Simulation summary

Task: estimate the r2SCAN meta-GGA result for SrPt<sub>2</sub>P (space group P6<sub>2</sub>22).
Answer: D(E<sub>F</sub>) with spin-orbit interaction 0.38 per eV per atom